Calculated properties

Calculations on dissociative electron capture by gaseous RuClBr₂ to give RuBr₂⁻ and atomic chlorine with ωB97M-V//ωB97X-D3(BJ) (remark: not checked against measurements) yield a reaction threshold energy from thermochemistry at 0 K of -0.51 eV. With LDA, we obtain for m-phase ZrO₂ (P21/c) containing lanthanum at 6.25% and tungsten at 3.12% of all cations (stress-free, one quasi-random Zr29La2WO64 cell) a mean static k value at fixed strain of 20.8, a minimum principal value of the static relative permittivity tensor at fixed strain of 16.7, an intermediate principal clamped static permittivity ε^S of 21.8 and a highest principal component of the static clamped-strain permittivity of 23.8. With r2SCAN+rVV10, we obtain for pseudomorphic Nb/Al(110) (remark: this method missed its lab check on wetting) a film growth energy per atom for ML 1 with unstrained bulk metal as the reference (negative sign = wetting) of 0.78 eV, a formation energy per atom of monolayer 2 relative to the unstrained bulk metal of 0.12 eV, a formation energy per atom of monolayer 3 relative to the unstrained bulk metal of 0.25 eV, a surface energy change Δγ at 1 ML, with the film metal referenced to its bulk of 1.11 J/m^2, an energy released per atom on forming the first monolayer from free gas-phase atoms (positive if exothermic) of 5.98 eV and an energy per atom for the first ML to go subsurface, under the outermost substrate layer of -1.36 eV. Calculations on a Ge3≡Ge• dangling bond near the Al₂O₃/Ge(001) interface (0.3 Å into the Ge from interface 1, the upper (001) face of Ge against Al2O3, Fermi level at the VBM of Ge, against H2 molecules) with HISS (remark: one site in one model; not checked against measurements) yield a formation energy of the charge state -1 defect from the hydrogen-passivated site of 1.16 eV. Calculations on the gas-phase protolysis WOCl4 + N2H4 → WO(NH2NH)Cl3 + HCl with PW6B95-D3(BJ)//ωB97X-D3(BJ) (remark: the same calculation in ωB97M-V missed its lab check on activation energies) yield an activation enthalpy at 298 K relative to the separated reactants on the singlet surface of -11.6 kJ mol⁻¹. Calculations on the reaction Si-O + HF → Si-F + H-O of one molecule with one Si-O bond in densified amorphous SiO2 (at one 1.64 Å bond picked for a low product, with the attacked Si bonded to 4 O, and the leaving O to 2 Si at an angle of 123° to the bond) with transition-state theory on r2SCAN+rVV10 (remark: not checked against measurements; the glass is a bond-switching model; a higher saddle may lie on the way; no tunnelling or back reaction) yield a log₁₀(k0/s⁻¹) at 900 °C, with the zero-point term absorbed into the prefactor k0 of 13.1. Calculations on Mo(111) slab with adsorbed atomic Cl with detailed balance with unit sticking on r2SCAN+rVV10//rev-vdW-DF2 (remark: the same calculation in rev-vdW-DF2 missed its lab check on binding energies) yield a log10 of the desorption rate constant in s⁻¹ at 200 °C of -34.6, a log10 of the desorption rate constant in s⁻¹ at 300 °C of -26.2 and a log10 of the desorption rate constant in s⁻¹ at 400 °C of -20.2. Calculations on S-doped GaAs (F-43m, 3.4×10²⁰ cm⁻³, 1.56% of As sites substituted) (periodic array of neutral dopants, at the undoped r2SCAN lattice, no spin-orbit coupling) with LAK on r2SCAN geometries (remark: not checked against measurements) yield an electron–dopant scattering potential (rms matrix element × cell volume) for states 0.96 Å⁻¹ apart and 0.43 eV from the band edge of 170 eV Å³. With HSE06 on r2SCAN+rVV10 geometries, we obtain for La/Ta co-doped tetragonal HfO₂ (P42/nmc) with 3.12% La and 3.12% Ta on the cation sites (stress-free, one quasi-random Hf30LaTaO64 cell) (remark: not checked against measurements; the tetragonal cell is distorted, and is tetragonal only on average) a HOMO offset relative to the polar orthorhombic Pca2_1 phase, with levels aligned at the anions of -0.14 eV and a CBO with respect to the polar Pca21 phase, aligned at the anions of 0.15 eV. With HISS, we obtain for an O(Hf)2 dangling-bond defect near the a-HfO₂/ML-WSe₂ interface (1.5 Å into the amorphous HfO2 from interface 1, total charge 0, reaction: O-H + H′2 → O-H′ + HH′) (remark: one path at one site in one model; not checked against measurements) an initial-state energy EIS referenced to the isolated neutral passivated dangling bond and H₂(g) of 0.00 eV, a TS energy vs. isolated neutral passivated site + H₂(g) of 2.07 eV and an energy of the reaction end point, taking the isolated charge-neutral passivated site plus H₂(g) as zero of 0.08 eV. Calculations on an N vacancy in a stack of orthorhombic Hf0.5Zr0.5O2 between TiN(111) electrodes (3.5 Å inside the electrode from interface 1, at a site bonded to 6 Ti, 6.3×10¹³ per cm²) with r2SCAN (remark: one site in one model; not checked against measurements) yield an E_form (EF = electrode Fermi level, μ referenced to molecular N₂) of 3.08 eV. With ωB97M-V/SMD//B3LYP-D4, we obtain for the aqueous cleavage of the Si-Si bond of Si(OH)2-Si on an edge of a ten-atom cage cut from silicon and capped with H, as on a (100) face (a cluster model of silicon) by F⁻ (3 further explicit waters, etchant at 1 mol/L, associative path) (remark: this method missed its lab check) an electronic energy of the post-reaction complex with respect to the separated reactants of -129.0 kJ mol⁻¹.